hydrogenated amorphous silicon carbide (SiC:H) with 42% H (modelled as Si40C44H60), reaction Si-Si + H2O → Si-OH + H-Si of one molecule with one Si-Si bond, at one 2.31 Å bond picked as typical, with the attacked Si bonded to 1 H, 2 C and 1 Si, and the leaving Si to 2 C and 2 Si at angles of 103°, 113° and 114° to the bond, before the molecule comes
functional: r2SCAN+rVV10
remark: the glass is a bond-switching model
net charge on the attacked Si by Bader partitioning: 2.11 e
q_Bader(leaving Si): 1.54 e

a-SiCN:H with 39 at.% H (modeled as Si36N22C28H54), reaction Si-CH3 + H2O → Si-OH + CH4 of one molecule with one Si-CH3 bond, at one 1.86 Å bond picked for a low transition state, with the attacked Si bonded to 3 N and 1 C, and the leaving C to 3 H and 1 Si at angles of 109°, 112° and 113° to the bond, before the molecule comes
functional: r2SCAN+rVV10
remark: the glass is a bond-switching model
net charge on the attacked Si by Bader partitioning: 3.03 e
q_Bader(leaving C): -0.72 e

OSG (SiCOH) with two methyl groups per three Si atoms (modeled as Si27C18O45H54), reaction Si-CH3 + HBr → Si-Br + CH4 of one molecule with one Si-CH3 bond, at one 1.83 Å bond picked for a low transition state, with the attacked Si bonded to 3 O and 1 C, and the leaving C to 3 H and 1 Si at angles of 110°, 110° and 113° to the bond, before the molecule comes
functional: r2SCAN+rVV10
remark: the glass is a bond-switching model
net charge on the attacked Si by Bader partitioning: 3.16 e
q_Bader(leaving C): -0.77 e

amorphous SiO2 (low density), reaction Si-O + HF → Si-F + H-O of one molecule with one Si-O bond, before the reactant molecule is introduced, at a 1.62 Å bond chosen as representative, target Si bound to 4 O, leaving-group O shared by 2 Si with a bridging angle of 125°
functional: r2SCAN+rVV10
remark: the glass is a bond-switching model
net charge on the attacked Si by Bader partitioning: 3.26 e
q_Bader(leaving O): -1.63 e